Computed values

Calculations on trigonal Cs2Tl2V2O7 in P3m1 with r2SCAN, averaged at 300 K yield a direction-averaged hole mass of 3.93 m0.